{"compound": "SrBi2Al2O7", "space_group": "R32", "system": "Sn_Bi, 1 of 8 replaced", "method": "HSE06", "theoretical largest eigenvalue gap in the neighborhood of the Fermi level [eV]": 1.961, "theoretical energy separation between the highest filled and lowest empty states [eV]": 1.912, "total spin moment per cell [μ_B]": 1, "highest spin magnetic moment among all atomic sites [μ_B]": 0.111}
{"compound": "Tl2ZrS3", "space_group": "P21/m", "system": "neutral Zr vacancy, 24-atom cell", "method": "r²SCAN-L", "theoretical largest eigenvalue gap in the neighborhood of the Fermi level [eV]": 0.517, "theoretical energy separation between the highest filled and lowest empty states [eV]": 0.517}